Within ωB97M-V//ωB97X-D3(BJ), the gas-phase formation of Al(CH3O)2Cl and CH4 from Al(CH3O)(CH3)Cl and CH3OH by protonolysis (remark: this method missed its lab check on activation energies) is found to have an activation enthalpy at 298 K relative to the separated reactants on the singlet surface of -12.7 kJ mol⁻¹.
Within r2SCAN-D4//ωB97X-D3(BJ), the gas-phase ligand exchange Ni(dmap)2 + SiH(CH3)3 → NiH(dmap) + Si(CH3)3(OCH(CH2N(CH3)2)(CH3)) (dmap: 1-dimethylamino-2-propoxide) (remark: not checked against measurements; the saddle lies below the separated products) is found to have an activation enthalpy at 298 K relative to the separated reactants on the triplet surface of 51.3 kJ mol⁻¹.
Within r2SCAN-D4//ωB97X-D3(BJ), gas-phase ligand exchange between RhCl3 and SiH2I2 to form RhCl2I and SiH2ClI (remark: not checked against measurements; a ground state's spin is unsure; a lower saddle may exist) is found to have an activation enthalpy at 298 K relative to the separated reactants on the triplet surface of -65.5 kJ mol⁻¹.
Within PBE0-D3(BJ)//ωB97X-D3(BJ), the gas-phase reaction Si(CH3)3(NHSi(CH3)3) + Si(NH2)(OSiH3)3 → Si(CH3)3(NH2) + Si(CH3)3(NHSi(OSiH3)3) (second reactant: a molecular model of an amino group on oxide; surface modeled: silicon oxynitride) (remark: not checked against measurements) is found to have an activation enthalpy at 298 K relative to the separated reactants on the singlet surface of 82.0 kJ mol⁻¹.
the gas-phase ligand exchange HfH3(CH3O) + SiH4 → HfH4 + SiH3OCH3 was studied in CCSD(T)//ωB97X-D3(BJ) (remark: not checked against measurements; the saddle lies below the separated products; its basis overbinds saddles with such heavy atoms, so the barrier is probably too low), where its activation enthalpy at 298 K relative to the separated reactants on the singlet surface equals 69.8 kJ mol⁻¹.
Within CCSD(T)//ωB97X-D3(BJ), the gas-phase formation of SiH(CH3)2(SCH3) and CH4 from SiH(CH3)3 and CH3SH by protonolysis (remark: the same calculation in ωB97M-V missed its lab check on activation energies) is found to have an activation enthalpy at 298 K relative to the separated reactants on the singlet surface of 221.4 kJ mol⁻¹.
gas-phase ligand exchange between SiF4 and SiH2I2 to form SiF3I and SiH2FI was studied in ωB97M-V//ωB97X-D3(BJ) (remark: not checked against measurements), where its activation enthalpy at 298 K relative to the separated reactants on the singlet surface equals 161.2 kJ mol⁻¹.
the gas-phase oxidative addition RhCl(CO) + PH3 → RhH(PH2)Cl(CO) was studied in PBE0-D3(BJ)//ωB97X-D3(BJ) (remark: the same calculation in ωB97M-V missed its lab check on activation energies), where its activation enthalpy at 298 K relative to the separated reactants on the singlet surface equals -82.4 kJ mol⁻¹.
the gas-phase addition WO2Cl2 + SiH3N(CH3)2 → WO(N(CH3)2)(SiH3O)Cl2 was studied in r2SCAN-D4//ωB97X-D3(BJ) (remark: not checked against measurements), where its activation enthalpy at 298 K relative to the separated reactants on the singlet surface equals -18.6 kJ mol⁻¹.
Within ωB97M-V//ωB97X-D3(BJ), the gas-phase ligand exchange Ru(Me-amd)2(CO)2 + SiH2I2 → Ru(Me-amd)I(CO)2 + SiH2IN(C(CH3)(NCH3))(CH3) (Me-amd: N,N'-dimethylacetamidinate) (remark: not checked against measurements; the saddle lies below the separated products) is found to have an activation enthalpy at 298 K relative to the separated reactants on the singlet surface of -19.4 kJ mol⁻¹.
Within r2SCAN-D4//ωB97X-D3(BJ), the gas-phase abstraction Mo((CH3)3CN)2Cl2 + SiH3 → Mo((CH3)3CN)2Cl + SiH3Cl (remark: the same calculation in ωB97M-V missed its lab check on activation energies; the saddle lies below the separated products) is found to have an enthalpy barrier at 298 K with respect to the free reactants on the doublet potential energy surface of -29.5 kJ mol⁻¹.
the gas-phase formation of Nb(HCOO)(CH3)2Cl2 and CH4 from Nb(CH3)3Cl2 and HCOOH by protonolysis was studied in r2SCAN-D4//ωB97X-D3(BJ) (remark: the same calculation in ωB97M-V missed its lab check on activation energies), where its activation enthalpy at 298 K relative to the separated reactants on the singlet surface equals -3.2 kJ mol⁻¹.
Within ωB97M-V//ωB97X-D3(BJ), the gas-phase oxidative addition NbCp(CO)3 + SiH2Cl2 → Nb(SiH2Cl)CpCl(CO)3 (remark: this method missed its lab check on activation energies; part of the path wasn't followed, so the barrier may be higher) is found to have an activation enthalpy at 298 K relative to the separated reactants on the singlet surface of -18.5 kJ mol⁻¹.
Within PBE0-D3(BJ)//ωB97X-D3(BJ), the gas-phase protolysis Sc(MeCp)3 + N2H4 → Sc(NH2NH)(MeCp)2 + MeCpH (MeCpH: 1-methylcyclopentadiene) (remark: the same calculation in ωB97M-V missed its lab check on activation energies) is found to have an activation enthalpy at 298 K relative to the separated reactants on the singlet surface of 7.9 kJ mol⁻¹.
Within PBE0-D3(BJ)//ωB97X-D3(BJ), the gas-phase protolysis SiH(N(CH3)2)3 + HCl → SiHCl(N(CH3)2)2 + HN(CH3)2 (remark: the same calculation in ωB97M-V missed its lab check on activation energies) is found to have an activation enthalpy at 298 K relative to the separated reactants on the singlet surface of -2.1 kJ mol⁻¹.
Within CCSD(T)//ωB97X-D3(BJ), the gas-phase formation of PtI2(CO)2 and HCl from PtClI(CO)2 and HI by protonolysis (remark: the same calculation in ωB97M-V missed its lab check on activation energies; its basis overbinds saddles with such heavy atoms, so the barrier is probably too low) is found to have an activation enthalpy at 298 K relative to the separated reactants on the singlet surface of 47.8 kJ mol⁻¹.
Within CCSD(T)//ωB97X-D3(BJ) (ωB97X-V for some structures), the gas-phase silylation MoOF4 + SiHCl3 → MoO(SiCl3)F3 + HF (remark: not checked against measurements; its basis overbinds saddles with such heavy atoms, so the barrier is probably too low) is found to have an activation enthalpy at 298 K relative to the separated reactants on the singlet surface of 196.6 kJ mol⁻¹.
Within r2SCAN-D4//ωB97X-D3(BJ), the gas-phase oxygen transfer Ir(Me-amd)(CO) + N2O → IrO(Me-amd)(CO) + N2 (Me-amd: N,N'-dimethylacetamidinate) (remark: the same calculation in ωB97M-V missed its lab check on activation energies; strong spin-orbit coupling is left out; a far lower saddle may exist) is found to have an activation enthalpy at 298 K relative to the separated reactants on the singlet surface of -34.3 kJ mol⁻¹.
Within PBE0-D3(BJ)//ωB97X-D3(BJ), the gas-phase protolysis SiF(CH3)3 + HF → SiF2(CH3)2 + CH4 (remark: the same calculation in ωB97M-V missed its lab check on activation energies) is found to have an activation enthalpy at 298 K relative to the separated reactants on the singlet surface of 114.9 kJ mol⁻¹.
gas-phase abstraction from Al(C2H5)3 by CF3 to form Al(C2H4)(C2H5)2 and CHF3 was studied in ωB97M-V//ωB97X-D3(BJ) (remark: this method missed its lab check on activation energies), where its enthalpy barrier at 298 K with respect to the free reactants on the doublet potential energy surface equals 7.2 kJ mol⁻¹.
the gas-phase reaction MoH2Cp2 + Si(NH2)(OSiH3)3 → MoH(NH2)Cp2 + SiH(OSiH3)3 (second reactant: a molecular model of an amino group on oxide; surface modeled: silicon oxynitride) was studied in r2SCAN-D4//ωB97X-D3(BJ) (remark: not checked against measurements; part of the path wasn't followed, so the barrier may be higher), where its activation enthalpy at 298 K relative to the separated reactants on the singlet surface equals 169.9 kJ mol⁻¹.
the gas-phase formation of SiCl3OCH2CH3 and H2 from SiHCl3 and CH3CH2OH by protonolysis was studied in CCSD(T)//ωB97X-D3(BJ) (remark: the same calculation in ωB97M-V missed its lab check on activation energies), where its activation enthalpy at 298 K relative to the separated reactants on the singlet surface equals 117.5 kJ mol⁻¹.
Within PBE0-D3(BJ)//ωB97X-D3(BJ), the gas-phase oxidative addition Ir(acac)(cod) + N2H4 → Ir(acac)(NH2)2(cod) (acac: acetylacetonate, cod: 1,5-cyclooctadiene) (remark: the same calculation in ωB97M-V missed its lab check on activation energies; spin-contaminated) is found to have an activation enthalpy at 298 K relative to the separated reactants on the singlet surface of 169.2 kJ mol⁻¹.
Within ωB97M-V//ωB97X-D3(BJ), the gas-phase abstraction Rh(EtCp)(cod) + CH3 → Rh(cyclo[C(CH2CH2)CHCHCHCH])(cod) + CH4 (cod: 1,5-cyclooctadiene) (remark: this method missed its lab check on activation energies) is found to have an enthalpy barrier at 298 K with respect to the free reactants on the doublet potential energy surface of 53.5 kJ mol⁻¹.